Calculated properties

compound & symmetry & case & method & remark & result \\
\hline
monoclinic zirconium oxide & #14 & substitutional Ta impurity at the Zr site & DD-RSH-CAM & a lower state may be missing; this method missed its lab check on levels & luminescence band width at room temperature for capture of a hole by the defect with charge 0 0.69 eV \\
3C-carborundum & #216 & B interstitial & DD-RSH-CAM & a lower state may be missing; a charge may not be stable; this method missed its lab check on levels & luminescence band width at room temperature for capture of a hole by the defect with charge +2 0.57 eV \\